Simulation summary

Calculations on Ir2Si [Fm-3m] with DFT-LDA yield a mean atomic volume of 14.4 Å3/atom.
With r2SCAN+rVV10, we obtain for V2MgO5 [Cmcm] (remark: doubtful: it includes the strain energy of another functional's geometry) an enthalpy of formation of -2.75 eV per atom.
Calculations on SnSiS2Te2 [P21] with r2SCAN+D3(BJ) yield an average bond length from Si to its 2 closest atoms of 2.135 Å and an average bond length from Sn to its 2 closest atoms of 2.450 Å.
Calculations on GaIn5P5Sb [Pmm2] with PBEsol+D3(BJ) (remark: doubtful: it includes the strain energy of another functional's geometry) yield an enthalpy of formation of -0.11 eV per atom.
With r2SCAN meta-GGA, we obtain for ordered Hf0.5Ti0.5O2 [I-4m2] (remark: doubtful: two programs disagree under PBEsol) a lowest optical-branch frequency at the BZ center (negative for an imaginary mode) of -129.8 cm⁻¹.
With DFT (PBEsol), we obtain for ZnN6 [C2] a mean atomic volume of 14.1 Å3/atom.
Calculations on MgZn3O4 [R3m] with r2SCAN meta-GGA yield an enthalpy of formation of -1.93 eV per atom.
With DFT (PBEsol), we obtain for schiavinatoite (BNbO4) a lowest optical-branch frequency at the BZ center (negative for an imaginary mode) of 140.5 cm⁻¹, an orientation-averaged phonon thermal conductivity at room temperature of 40.14 W m⁻¹ K⁻¹, a 300 K lattice thermal conductivity (LTC) transverse to the c axis of 36.11 W m⁻¹ K⁻¹, a κph ∥ c at room temperature of 48.19 W m⁻¹ K⁻¹ and a directionally averaged lattice thermal conductivity at room temperature without isotope scattering of 40.32 W m⁻¹ K⁻¹.
As measured, unstrained SiC (6H, P63mc) has a static permittivity of 10 (300 K). With DFT (PBEsol), we obtain for moissanite-6H (carborundum) (under biaxial strain of +2% in the (11-20) plane) a static dielectric constant κ of 10.8.
Calculations on Al3In3Sb2As4 [P3m1] with HSE06 hybrid DFT yield a calculated min. direct gap of 0.860 eV.
With SG4, we obtain for ordered Zn1.5Cd0.5GaPN4 [P1] a calculated electronic band gap of 1.69 eV.
With DFT (PBEsol), we obtain for MgZnGe [F-43m] an enthalpy of formation of -0.07 eV per atom.
With r2SCAN+SOC, we obtain for Ga2Se2Te [Immm] (on the lattice of Sc2Se2Te) an electronic DOS in a window of about ±0.2 eV centered on the Fermi energy of 0.516 states/eV per atom.
Calculations on Pt2Co4AlGa5 [I4/mmm] with SevenNet-l3i5 (machine-learned potential) yield a second-order elastic constant C44 of 52.73 GPa, a Poisson's ratio (Voigt–Reuss–Hill average) of 0.396, a vL (polycrystal) of 4.725 km/s, a shear sound speed (polycrystalline) of 1.960 km/s and an elastic-constant Debye temperature TD of 281.1 K.
With HSE06 hybrid DFT, we obtain for TaNb3As4 [C2] a mixing enthalpy with respect to I41md TaAs and I41md NbAs of -1.702 meV per atom.
Calculations on AlNiSc2 [P4/mmm] with r2SCAN meta-GGA yield a calculated electronic band gap of 0.00 eV.